Calculated properties

According to r2SCANh, Li2KAsS4 (#121) has a calculated band gap of 2.93 eV.

According to r2SCAN, NiCoGeSi (#31) (at the lattice parameters of IrNiGeSi) has a calculated band gap of 0.00 eV.

According to PBEsol, ordered In0.5Al0.25Ga0.25S (#1) has a calculated band gap of 0.82 eV.

According to HSE06, Cu3Au2 (#139) (at a pressure of 6 GPa) has a calculated band gap of 0.00 eV.

At the evGW0@r2SCAN level, Ba3Hf2O7 (I4/mmm) (+1.5% biaxial strain in the (100) plane) shows a calculated band gap of 5.00 eV.

At the PBEsol+DMFT level, GaMn2Cr (#225) (under biaxial strain of -1.2% in the (001) plane) shows a calculated band gap of 0.00 eV.

According to HSE06, Al2CO (P-4m2) (+4.5% biaxial strain in the (001) plane, other dimensions held) has a calculated band gap of 2.25 eV.

At the HSE06 level, AuAgTe2 (#12) shows a calculated band gap of 0.00 eV.